Task: estimate the GGA-PBEsol result for Si on Mo's site at the 1/2⟨111⟩ edge dislocation in Mo [Im-3m] (1/2⟨111⟩(110) slip system, dislocation line along ⟨112⟩, one defect every 7.7 Å along the dislocation).
Answer: distance from Si to its nearest atom (at the core) 2.44 Å, Löwdin charge of Si (at the core) -0.32 e, distance of its best site from the core's centre 0.7 Å and excess Voronoi volume of its best site in the clean core -3.3 %

Task: estimate the LAK on r2SCAN geometries result for a Zn atom (with a share of the trapped electrons; neighbours O at 1.92, 2.04 and 2.10 Å; nearest metal In at 2.52 Å; 4.68 Å from the defect) at an O vacancy holding one H (charge -1; as H on metal; the missing O was bonded to 1 In, 1 Ga and 2 Zn; nearest metals Ga at 1.5 Å, Zn at 1.9 Å, Zn at 2.6 Å, In at 2.7 Å and Ga at 3.6 Å) in amorphous InGaZnO_x (In/Ga/Zn molar ratio 1/3/2) (remark: such values missed their lab check; a learned potential made the glass; it may ionize in a larger cell; metals trap two of the electrons, and in HSE06 such forms are almost never as stable as charge +1).
Answer: quadrupole coupling C_Q of ⁶⁷Zn -22.0 MHz and field-gradient asymmetry η 0.80

Q: What does a collision-limit estimate on ωB97M-V//PBE0-D3(BJ) with Lindemann falloff give for the gas-phase reaction AlBrCl2 → AlCl2 + Br (remark: not checked against measurements)?
A: The log10 of an upper bound on the rate constant in s⁻¹ (300 °C, in 100 Pa of N2) is -23.6.

Q: What does DFT-LDA give for polar orthorhombic (Pca21) Hf0.5Zr0.5O2 with Ta on 3.12% of the cation sites and N on 1.56% of the anion sites (stress-free, one quasi-random Zr16Hf15TaO63N cell, uniform polarization reversal with the polar and spacer layers swapping roles) (remark: not checked against measurements)?
A: The energy of the reversed state relative to the start, with the dopants left in place is 7.0 meV per formula unit and the spontaneous polarization (half the charge switched along c) is 57.1 μC/cm².

Task: estimate the r2SCAN-D4/SMD//B3LYP-D4 result for the aqueous cleavage of the Hf-N bond of Hf(OH)3-NH2 (a cluster model of the oxidised surface of a nitride of Hf) by H2O2 (keeping its O-O bond) (3 further explicit waters, etchant at 1 mol/L, a path on which the metal first binds the new group) (remark: this method missed its lab check; includes the metal's uptake of water; the metal may hold too few waters).
Answer: Gibbs energy of the third intermediate relative to the separated reactants (with the bond whole and a new group other than water on the metal, 25 °C) -146.3 kJ/mol, Gibbs energy of the fourth transition state relative to the separated reactants (Hf-N breaks, 25 °C) -95.8 kJ/mol and Gibbs energy of the product complex relative to the separated reactants (25 °C) -125.7 kJ/mol

Q: What does r2SCAN+rVV10 give for a Cl atom (in AlClH2N; bonded to Al; accepting an H bond from N) of the adsorbed product of the step N-AlMeCl* + NH3 → N-AlCl(NH2)* + CH4 (earlier: AlMe2Cl monomer binds at N-H and loses Me as CH4) on NH₂/NH-terminated β-Si₃N₄(0001) with 6.0 NH₂ nm⁻² and 6.0 NH nm⁻² (areal coverage of 0.67 per square nanometer) (remark: the product may have lower forms)?
A: The bond length Cl-Al is 2.23 Å, the hydrogen-bond length from H to its acceptor (accepted from N) is 2.40 Å and the height above the adsorbate-free surface's top heavy atom is 2.0 Å.

Q: What does LAK ΔSCF on r2SCAN geometries give for an O atom (bonded to 1 Ti at 1.96 Å and 2 Hf at 2.00 to 2.13 Å; 2.7 Å from the defect's centre; 1.9 Å into the amorphous HfO2 from the electrode's outer plane) at interstitial F (1.8 Å into the amorphous HfO2 from the electrode's outer plane) in a stack of metal-insulator-metal stack of amorphous HfO₂ and amorphous SiO₂ with TiN(001) electrodes (oxygen excess of 1.7 nm⁻²) (remark: atoms' shifts narrowly missed their lab check; one small model of the interface; includes a wider rearrangement of the stack; the oxide's binding energies are probably too high)?
A: The core-level O 1s binding energy (from the Fermi level, calibrated to one measured line) is 530.46 eV.

Q: What does optB88-vdW//rev-vdW-DF2 give for cyclo[CH(SiH₂)CHCHCHCH]* -> cyclo[CH(SiH)CHCHCHCH]* + H* on Si-terminated NbSi₂(10-12) (remark: not checked against measurements)?
A: The reaction energy (each species adsorbed separately) is 0.08 eV.

Q: What does PBE0-D3(BJ)//ωB97X-D3(BJ) give for the gas-phase dissociative ionization e⁻ + Si(OMe)3(OAc) → Si(OMe)3⁺ + OAc + 2 e⁻ (remark: not checked against measurements)?
A: The thermochemical threshold energy at 0 K is 11.27 eV.

Q: What does r2SCAN+rVV10 give for Hf₀.₅Zr₀.₅O₂ (Pca2₁) doped with Ti at 9.38% of the cation sublattice (zero pressure, one Zr₁₅Hf₁₄Ti₃O₆₄ SQS)?
A: The volume per cation site is 33.18 Å³ and the mean polar displacement of the anions from their fluorite sites is 0.269 Å.

Q: What does r2SCAN+rVV10 give for sulfur on the nitrogen site in freestanding monolayer h-BN (remark: depends on the cell's size; not checked against measurements)?
A: The formation energy when neutral (from α-S and N2 gas) is 4.98 eV.

Task: estimate the r²SCAN result for vacancy-assisted silicon migration in TiC [Fm-3m] (substitutional on the C site, paired with V_C) (remark: not checked against measurements).
Answer: solute-vacancy binding energy (positive if they attract) 0.09 eV

Q: What does LAK on r2SCAN geometries give for an In atom (neighbours O at 2.06, 2.10, 2.13, 2.14 and 2.36 Å; nearest metal In at 3.35 Å; 5.59 Å from the defect) at an O vacancy holding one H (charge 0; as H on metal; the missing O was bonded to 1 In, 1 Ga and 1 Zn; nearest metals Ga at 1.9 Å, In at 2.0 Å, Zn at 2.3 Å, In at 2.8 Å and Ga at 3.0 Å) in amorphous InGaZnO_x (In/Ga/Zn molar ratio 3/2/1) (remark: not checked against measurements; a learned potential made the glass; it may ionize in a larger cell; the isotropic part lacks core polarization; this form is never the stable one in HSE06)?
A: The isotropic ¹¹⁵In hyperfine coupling is 86.0 MHz, the principal ¹¹⁵In hyperfine value (smallest in size) is 85.0 MHz, the principal ¹¹⁵In hyperfine value (middle in size) is 85.0 MHz and the principal ¹¹⁵In hyperfine value (largest in size) is 89.0 MHz.

Q: What does ωB97M-V with measured sublimation enthalpies and rev-vdW-DF2's formation energy of the solid give for the reaction of gaseous MoF₆ with 7/2 SiH₃Cl(g) to give solid MoSi₂, 3/2 SiF₄(g), 7/2 H₂(g) and 7/2 HCl(g) (remark: this method missed its lab check)?
A: The reaction enthalpy at 298 K is -7.72 eV.

Task: estimate the r²SCAN result for slip by 1/2[110] on (001) in ZnTe [F-43m] (d = 1.53 Å between the atomic planes on either side of the cut) (remark: not checked against measurements).
Answer: unstable stacking fault energy (relaxed only along the normal) 1510 mJ/m², fraction of the slip at the energy's maximum (relaxed only along the normal) 0.5 and greatest restoring stress (relaxed only along the normal) 11.91 GPa

Task: estimate the r²SCAN result for a Ga atom (bonded to 5 O; 3.12 Å from the defect) at interstitial H (charge -1; as a hydroxyl; nearest metals Ga at 2.5 Å, Ga at 2.5 Å, Ga at 2.5 Å, In at 2.5 Å and Ga at 3.1 Å) in non-crystalline In-Ga oxide of metal composition In:Ga = 1:1 (remark: such values missed their lab check; a learned potential made the glass; metals trap two of the electrons, and in HSE06 such forms are almost never as stable as charge +1; includes a lasting rearrangement of the glass).
Answer: quadrupole coupling C_Q of ⁷¹Ga -13.5 MHz and field-gradient asymmetry η 0.49